DFT results

formula & system & method & remark & result \\
\hline
clean (0001) face of Al$_{2}$O$_{3}$ in the alpha phase & O atom (bonded to C and Al, and to Al of the surface) of intact adsorbed AlMe2(OiPr), coverage 0.73 per nm² & r²SCAN+rVV10 & at best metastable, as a reacted form is lower & O–C bond length 1.44 Å; O–Al bond length 1.91 Å; O–Al(surf) bond length 1.86 Å; height above the topmost non-hydrogen atom of the adsorbate-free surface 1.9 Å \\
a-SiO$_{2}$ (4.1 OH/nm²) & O atom (in C2H4O; bonded to C, and to Si of the surface; accepting an H bond from O) of reacted MeCHO (inserted into a surface Si-O bond), coverage 0.69 per nm² & r²SCAN+rVV10 & one small patch, and a learned potential made the glass; the surface is metastable, as it has a lower form; other products may be lower & O–C bond length 1.43 Å; O–Si(surf) bond length 1.64 Å; H···acceptor distance of the hydrogen bond accepted from O 1.82 Å; height above the topmost non-hydrogen atom of the adsorbate-free surface -1.0 Å \\
bare monoclinic-phase HfO$_{2}$ ($\bar{1}$11) substrate & O atom (bonded to C, and to Hf of the surface; accepting an H bond from O) of intact adsorbed acetylacetone (enol), coverage 0.76 per nm² & r²SCAN+rVV10 & at best metastable, as a reacted form is lower & O–C bond length 1.31 Å; O–Hf(surf) bond length 2.23 Å; H···acceptor distance of the hydrogen bond accepted from O 1.61 Å; height above the topmost non-hydrogen atom of the adsorbate-free surface 1.0 Å \\
Si(100)-p(2×2) (clean, buckled dimers) & O atom (bonded to C, and to Si of the surface) of intact adsorbed HCOOH, coverage 0.85 per nm² & r²SCAN+rVV10 & at best metastable, as a reacted form is lower & O–C bond length 1.47 Å; O–Si(surf) bond length 1.68 Å; height above the topmost non-hydrogen atom of the adsorbate-free surface 1.3 Å \\